Q: What does PBE0-D3(BJ) give for the gas-phase reaction Cr(CO)5(PMe3) → Cr(CO)5 + PMe3?
A: The reactant Cr-P distance to the leaving group is 2.339 Å, the overall Wiberg-Mayer bond order between the leaving ligand and the rest of the complex is 0.45, the reciprocal of the compliance constant of the bond that breaks is 147 N/m, the Q$_{Bader}$(L), L = leaving ligand, reactant geometry is 0.23 e and the electronic dissociation energy with fragments kept at their geometries in the reactant is 230 kJ mol⁻¹.